DFT results

crystal; space group; case; theory; work function Φ [eV]
ScPtNiGa; P63mc; (10-10) surface, 14.4 Å film; HSE06; 3.9